{"formula": "individual tungsten atom adsorbed on the (110) surface of copper under an equibiaxial compressive strain of 1.5%", "xc": "r2SCAN+rVV10", "remark": "not checked against measurements; the adatom is metastable, as it's lower once it enters or rearranges the surface; the adatom is partly embedded, or the surface buckles under it", "minimum activation energy for surface diffusion by hopping [eV]": 0.242, "hopping barrier in the direction with the second-lowest diffusion barrier [eV]": 1.899, "E_a for exchange with a surface atom [eV]": 0.007}